Calculated properties

* Ta2Te2Se (#6): optB88-vdW (remark: doubtful: it includes the strain energy of another functional's geometry) Ta2Se3–Ta2Te3 mixing energy (P21/m endmembers as reference) 15.74 meV atom⁻¹